Simulation summary

Compound & Case & Theory & Remark & Average length of the stretching bonds [angstrom] \\
\hline
α-cristobalite SiO2(101) with a single-silanol density of 4.9 nm⁻² & band of the antisymmetric C-H stretch of CH3 bonded to C (2 modes per cell) at the reacting site after the step O-H* + SiMe3(OEt) → O-SiMe2(OEt)* + CH4, 1.6 nm² cell & DFT-PBEsol & the product may have lower forms & 1.102 \\